Calculated properties

compound & system & functional & remark & result \\
\hline
an O vacancy near the interface of SiO2 on Si(110) & 4.7 Å into the amorphous SiO2 from interface 2, at a site bonded to 2 Si & hybrid DFT (HSE06) & one site in one model & net magnetic moment (spin only) in charge state +2 0.00 Bohr magnetons; closest Si–Si distance across the vacancy at charge +2 5.54 Å \\
H interstitial near the amorphous HfO$_{2}$/amorphous InGa$_{3}$Zn$_{2}$O$_{8}$ interface & 1.2 Å into the amorphous InGa3Zn2O8 from interface 2, bonded to 1 O at charge +1, bonded to 2 Zn at charge -1 & hybrid DFT (HSE06) & one site in one model & net magnetic moment (spin only) in charge state +1 0.00 Bohr magnetons; shortest interatomic distance from the H atom to a bonded neighbour, O, charge state +1 0.967 Å; net atomic charge on the H atom from IAO population analysis, charge state +1 0.36 e \\
O vacancy near the interface of HfO$_{2}$ on SiO$_{2}$ on Si(001) & 3.5 Å into the amorphous HfO2 from interface 2, the first interface of SiO2 with HfO2, at a site bonded to 3 Hf & hybrid DFT (HSE06) & one site in one model & net magnetic moment (spin only) in charge state 0 0.00 Bohr magnetons; closest Hf–Hf distance across the vacancy at charge 0 3.14 Å \\
V_O–Cl complex near the a-Al$_{2}$O$_{3}$/a-InGa$_{3}$Zn$_{2}$O$_{8}$ interface & 0.3 Å into the amorphous InGa3Zn2O8 from interface 1 & hybrid DFT (HSE06) & one site in one model & net magnetic moment (spin only) in charge state +1 0.00 Bohr magnetons; shortest interatomic distance from the Cl atom to a bonded neighbour, Zn, charge state +1 2.358 Å; net atomic charge on the Cl atom from IAO population analysis, charge state +1 -0.31 e \\
F_S substitutional impurity in unsupported Janus monolayer WSSe with 2H structure & - & hybrid DFT (HSE06) & such sites, shapes and spins missed their lab check & total spin magnetisation (q = -1) 0.0 Bohr magnetons; separation between the F atom and its closest neighbour, W, for q = -1 2.17 Å; net Bader charge of F in the -1 charge state -0.75 e \\
free-standing monolayer h-BN with a single N vacancy & in a periodic sheet of 71 atoms & RPBE-D3(0) on r²SCAN+rVV10 geometries & - & net spin magnetic moment μ$_{s}$ 1 Bohr magnetons \\
Ti_In with added H near the a-HfO$_{2}$/a-In$_{2}$O$_{3}$ interface & 3.0 Å into the amorphous In2O3 from interface 1 & hybrid DFT (HSE06) & one site in one model & net magnetic moment (spin only) in charge state +4 0.00 Bohr magnetons \\
O vacancy near the nitrided SiO$_{2}$/4H-SiC interface (polar faces) & 4.3 Å into the amorphous SiO2 from interface 2, the C face, (000-1), of 4H-SiC against nitrided SiO2, at a site bonded to 2 Si & hybrid DFT (HSE06) & one site in one model & net magnetic moment (spin only) in charge state +1 1 Bohr magnetons; closest Si–Si distance across the vacancy at charge +1 4.42 Å; largest Hirshfeld atomic magnetic moment, on Si, in charge state +1 0.68 Bohr magnetons \\
W_Ga with added H near the a-SiO$_{2}$/a-InGaZnO$_{4}$ interface & 2.7 Å into the amorphous InGaZnO4 from interface 1 & hybrid DFT (HSE06) & one site in one model; the passivant doesn't stay bonded at the defect; its depth differs with its charge & net magnetic moment (spin only) in charge state +4 0.00 Bohr magnetons \\
F on S's site in free-standing monolayer 1T-SnS2 & - & hybrid DFT (HSE06) & such sites, shapes and spins missed their lab check & total spin magnetisation (q = -1) 0.0 Bohr magnetons; separation between the F atom and its closest neighbour, Sn, for q = -1 2.21 Å; net Bader charge of F in the -1 charge state -0.81 e \\
V_O–N complex near the a-HfO$_{2}$/a-InGaZn$_{4}$O$_{7}$ interface & 1.8 Å into the amorphous InGaZn4O7 from interface 1 & hybrid DFT (HSE06) & one site in one model & net magnetic moment (spin only) in charge state +3 0.00 Bohr magnetons; shortest interatomic distance from the N atom to a bonded neighbour, O, charge state +3 1.412 Å; net atomic charge on the N atom from IAO population analysis, charge state +3 -0.09 e \\
H-decorated Si dangling-bond defect (two Si-Si back bonds, one Si-O back bond) close to the Si(001)-Al$_{2}$O$_{3}$ interface & 0.6 Å into the Si from interface 1, the upper (001) face of Si against Al2O3 & hybrid DFT (HSE06) & one site in one model & net magnetic moment (spin only) in charge state 0 0.00 Bohr magnetons \\